First-principles data

We ran PBEsol on the anatase polymorph of TiO2 with 1 O-site vacancy and substitution of 2 Ti by Dy per 8 formula units (lowest arrangement found, stress-free, space group P1, the ideal anatase cell's axes a ≤ b) (remark: not checked against measurements; the anatase cell is probably only metastable; the anatase cell is partly reconstructed; an anion lies between two sites, so this means little; includes local shifts around the defects) and found that its mean polar displacement Δ_Ti along a is 0.040 Å, its average polar shift of Ti in the b direction is 0.004 Å, its site-averaged Ti polar displacement δ_c is 0.054 Å and its ionic polarization P_ion (nominal charges) is 13.4 μC cm⁻².
We ran PBEsol on a rutile (TiO2)_12 cell with Sc occupying 3 of the Ti sites and 1 of the interstitial sites (lowest arrangement found, stress-free, space group P1, the ideal rutile cell's axes a ≤ b) (remark: not checked against measurements; the rutile cell can't hold a distortion that may lower it; undoped rutile TiO2 comes out much too soft; includes local shifts around the defects) and found that its mean polar displacement Δ_Ti along a is 0.020 Å, its average polar shift of Ti in the b direction is 0.052 Å, its site-averaged Ti polar displacement δ_c is 0.028 Å and its ionic polarization P_ion (nominal charges) is 9.5 μC cm⁻².
We ran r2SCAN+rVV10 on a (110) superlattice of rutile TiO2 and ZrO2 (1 and 3 cation planes in turn, stress-free, space group Pm, the ideal rutile cell's axes a ≤ b) (remark: not checked against measurements; undoped rutile TiO2 comes out much too soft) and found that its mean polar displacement Δ_Ti along a is 0.126 Å, its average polar shift of Ti in the b direction is 0.126 Å and its site-averaged Ti polar displacement δ_c is 0.030 Å.
We ran PBEsol on anatase-phase TiO2 with 1 Er substituted for Ti and 1 H inserted interstitially in a cell of 8 formula units (lowest arrangement found, stress-free, space group P1, the ideal anatase cell's axes a ≤ b) (remark: not checked against measurements; functionals disagree on whether it's polar; includes local shifts around the defects) and found that its mean polar displacement Δ_Ti along a is 0.006 Å, its average polar shift of Ti in the b direction is 0.043 Å and its site-averaged Ti polar displacement δ_c is 0.034 Å.
We ran LDA on perovskite-type SrTiO3 with 1 Mg on the Ti sublattice and 1 vacancy on the O sublattice per 4 formula units (lowest arrangement found, stress-free, space group Pm, pseudocubic axes a ≤ b ≤ c) (remark: not checked against measurements; omits the quantum motion that keeps real SrTiO3 non-polar; includes local shifts around the defects) and found that its mean polar displacement Δ_Ti along a is 0.012 Å, its average polar shift of Ti in the b direction is 0.000 Å and its site-averaged Ti polar displacement δ_c is 0.090 Å.
We ran r2SCAN+rVV10 on anatase TiO2 with 1 Hf for Ti in 8 formula units ((101) film at -2% biaxial strain, space group Cm, the ideal anatase cell's axes) (remark: not checked against measurements; includes local shifts around the defects) and found that its mean polar displacement Δ_Ti along a is 0.020 Å, its average polar shift of Ti in the b direction is 0.000 Å, its site-averaged Ti polar displacement δ_c is 0.002 Å and its ionic polarization P_ion (nominal charges) is 1.7 μC cm⁻².
When a (101) superlattice of rutile TiO2 and SnO2 (1 and 1 cation planes in turn, stress-free, space group Pc, the ideal rutile cell's axes) is calculated with r2SCAN+rVV10 (remark: not checked against measurements; undoped rutile TiO2 comes out much too soft), the mean polar displacement Δ_Ti along a is 0.107 Å, the average polar shift of Ti in the b direction is 0.000 Å and the site-averaged Ti polar displacement δ_c is 0.051 Å.
When a rutile TiO2 supercell (8 formula units) with 1 Al substituting for Ti and 1 F for O (lowest arrangement found, stress-free, space group Cm, the ideal rutile cell's axes a ≤ b) is calculated with r2SCAN+rVV10 (remark: not checked against measurements; undoped rutile TiO2 comes out much too soft; includes local shifts around the defects), the mean polar displacement Δ_Ti along a is 0.013 Å, the average polar shift of Ti in the b direction is 0.013 Å, the site-averaged Ti polar displacement δ_c is 0.052 Å and the ionic polarization P_ion (nominal charges) is 9.2 μC cm⁻².
We ran LDA on anatase-phase TiO2 with 1 La substituted for Ti and 1 Li inserted interstitially in a cell of 8 formula units (lowest arrangement found, stress-free, space group P1, the ideal anatase cell's axes a ≤ b) (remark: not checked against measurements; includes local shifts around the defects) and found that its mean polar displacement Δ_Ti along a is 0.016 Å, its average polar shift of Ti in the b direction is 0.022 Å and its site-averaged Ti polar displacement δ_c is 0.071 Å.
We ran LDA on the rutile modification of TiO2 ((101) film strained 50% of the way to the lattice of MoO2, space group P1, the ideal rutile cell's axes) (remark: not checked against measurements; its symmetry isn't settled; undoped rutile TiO2 comes out much too soft) and found that its mean polar displacement Δ_Ti along a is 0.000 Å, its average polar shift of Ti in the b direction is 0.000 Å, its site-averaged Ti polar displacement δ_c is 0.000 Å and its ionic polarization P_ion (nominal charges) is 0.1 μC cm⁻².
When anatase-type TiO2 doped with 2 Ti-site Ga and 2 O-site Cl per 8 formula units (lowest arrangement found, stress-free, space group P21, the ideal anatase cell's axes a ≤ b) is calculated with LDA (remark: not checked against measurements; the anatase cell is probably only metastable; includes local shifts around the defects), the mean polar displacement Δ_Ti along a is 0.003 Å, the average polar shift of Ti in the b direction is 0.003 Å, the site-averaged Ti polar displacement δ_c is 0.000 Å and the ionic polarization P_ion (nominal charges) is 5.8 μC cm⁻².
When rutile TiO2 with 2 Lu for Ti and 1 O vacancy in 8 formula units (lowest arrangement found, stress-free, space group Imm2, the ideal rutile cell's axes a ≤ b) is calculated with PBEsol (remark: not checked against measurements; undoped rutile TiO2 comes out much too soft; includes local shifts around the defects), the mean polar displacement Δ_Ti along a is 0.073 Å, the average polar shift of Ti in the b direction is 0.073 Å, the site-averaged Ti polar displacement δ_c is 0.000 Å and the ionic polarization P_ion (nominal charges) is 9.9 μC cm⁻².
When perovskite-type BaTiO3 ((111) film at 0% biaxial strain, space group Cm, pseudocubic axes a ≤ b ≤ c) is calculated with PBEsol (remark: not checked against measurements; functionals give different space groups), the mean polar displacement Δ_Ti along a is 0.091 Å, the average polar shift of Ti in the b direction is 0.106 Å and the site-averaged Ti polar displacement δ_c is 0.106 Å.
We ran r2SCAN+rVV10 on Sr3Ti2O7 in the Ruddlesden-Popper structure with 1 substitutional Ca on the Sr sublattice per 2-formula-unit cell (stress-free, space group P1, the ideal Ruddlesden-Popper cell's axes a ≤ b) (remark: not checked against measurements; includes local shifts around the defects) and found that its mean polar displacement Δ_Ti along a is 0.001 Å, its average polar shift of Ti in the b direction is 0.027 Å and its site-averaged Ti polar displacement δ_c is 0.004 Å.
When perovskite SrTiO3 with 1 La for Sr and 1 Na for Sr in 4 formula units (lowest arrangement found, stress-free, space group P1, pseudocubic axes a ≤ b ≤ c) is calculated with PBEsol (remark: not checked against measurements; functionals disagree on how polar it is; omits the quantum motion that keeps real SrTiO3 non-polar; includes local shifts around the defects), the mean polar displacement Δ_Ti along a is 0.055 Å, the average polar shift of Ti in the b direction is 0.013 Å and the site-averaged Ti polar displacement δ_c is 0.023 Å.
When perovskite CaTiO3 ((001) film at -2% biaxial strain, space group Pm, pseudocubic axes a ≤ b) is calculated with r2SCAN+rVV10 (remark: not checked against measurements), the mean polar displacement Δ_Ti along a is 0.000 Å, the average polar shift of Ti in the b direction is 0.000 Å and the site-averaged Ti polar displacement δ_c is 0.091 Å.